| Crystal | System | Method | Remark | Result |
|---|---|---|---|---|
| amorphous InGaZnO4 with 6.9 OH groups/nm² | surface O atom (bonded to Ga and In, and to Ga of the adsorbate; 0.4 Å below the adsorbate-free surface's top heavy atom; one of 2 alike) beside the adsorbed product of the step O-H* + O-GaMe2* → (O)2GaMe* + CH4 (earlier: GaMe3 binds at O-H and loses Me as CH4), surface coverage 0.86 nm⁻² | r2SCAN+rVV10 | one small patch, and a learned potential made the glass; the surface is metastable, as it has a lower form; the product may have lower forms | bond length O-Ga 1.89 Å; bond length O-In 2.06 Å; bond length O-Ga (to the adsorbate) 1.92 Å |
| adsorbate-free β-Ga2O3(010) | surface O atom (bonded to Ga, and to Si of the adsorbate; 0.3 Å above the adsorbate-free surface's top heavy atom) beside reacted SiHCl3 (split into Cl2HSi (on Ga and O) and Cl (on Ga)), surface coverage 0.73 nm⁻² | r2SCAN+rVV10 | the surface is metastable, as it has a lower form; other products may be lower | bond length O-Ga 1.88 Å; bond length O-Si (to the adsorbate) 1.61 Å |